First-principles data

compound, space group, system, method, min. P-P distance at max. stress (neighbors defined at zero strain) [Å], longest P–P bond length at peak stress (bonds as defined in the unstrained crystal) [Å]
P, Cmce, "black-P-type (axes a < c < b), uniaxial tensile stress along [001]", r²SCAN+rVV10, 2.19, 2.35